DFT results

Crystal & Space group & System & Functional & Remark & Result \\
\hline
Ba2Sr3InGa5 & P-6m2 & Zn substituting for Ga (3-fold site), 1 in 20 & DFT (LDA) & doubtful: it includes the strain energy of another functional's geometry & energy of substitution 0.80 eV \\
Ti3Ru & Fm-3m & (1 1 0) slab, film thickness 11.0 Å & BEEF-vdW & doubtful & surface energy 1.97 J/m2 \\
La3NTeSe & P21/m & (110) surface, 3.8 Å film & HSE03 & - & CBM depth below vacuum 2.58 eV \\
InAlS3 & Cmc2_1 & ultrathin sheet, 1-layer & r2SCAN+D3(BJ) & - & ionization energy 7.23 eV \\
ZrTaCo4 & F-43m & - & DFT-r2SCAN & - & density of states within about 0.4 eV of the Fermi energy 1.047 states/eV per atom; spin polarization near the Fermi level 4.66 %; largest local magnetic moment (spin contribution) 1.432 μB \\
YScCu & P4/nmm & - & DFT-r2SCAN & - & density of states within about 0.2 eV of the Fermi energy 1.171 states/eV per atom \\
HfNbNiSi2 & C2/m & - & MACE-MPA-0 (machine-learned potential) & - & frequency of the lowest Γ-point optical mode (negative values denote imaginary frequencies) 89.27 1/cm \\
Sc2ZrO & P6_3/mmc & (11-20) slab, film thickness 6.3 Å & DFT-HSE06 & - & vacuum work function 3.29 eV \\
MgZnVO4 & Imma & - & DFT-PBEsol & - & density of states within about 0.4 eV of the Fermi energy 0.334 states/eV per atom; spin polarization near the Fermi level 98.67 %; largest local magnetic moment (spin contribution) 0.960 μB \\
K2VCl3F & Immm & (010) surface, 9.8 Å film & DFT-HSE06 & not the ground state & mean nearest-neighbour distance 2.554 Å; distance between the top and bottom atomic planes of the slab 8.018 Å; minimum distance between any two atoms 2.080 Å \\
BaSbSe2F & P2_1/c & ultrathin sheet, 1-layer & HSE06+D3 & - & ionization energy 6.12 eV \\
CaIrO3 (calcium iridate) & Cmcm & selenium-for-oxygen substitution (4-fold site), 1 of 18 replaced & DFT-r2SCAN & - & density of states within about 0.4 eV of the Fermi energy 0.511 states/eV per atom \\
Tl3In2I5 & C2/m & - & DFT-r2SCAN & - & unit cell dimension a 16.47 Å; b 4.966 Å; unit cell dimension c 12.16 Å \\
Ti3RhIr8 & P2/m & - & DFT-PBEsol & - & Voigt–Reuss–Hill shear modulus 179.2 GPa; polycrystalline Young's modulus (Hill) 452.9 GPa; highest Γ-point phonon frequency of the simulation cell 264.1 1/cm; Poisson's ratio (Voigt–Reuss–Hill average) 0.264; speed of sound (longitudinal, polycrystalline) 5.633 km s⁻¹; polycrystalline transverse sound velocity 3.192 km s⁻¹ \\
ZnGeSn2O6 & R3 & Bi substituting for Ge, 1 in 4 & DFT-r2SCAN & - & unit cell dimension a 5.481 Å; unit cell dimension c 14.20 Å; avg. dopant–NN distance (6 neighbors) 2.404 Å; ΔV_atom/V_atom 3.064 % \\
La2PtAuZn4 & Amm2 & neutral vacant gold site, calculated in a cell of 32 atoms & DFT-r2SCAN & - & density of states within about 0.4 eV of the Fermi energy 0.544 states/eV per atom \\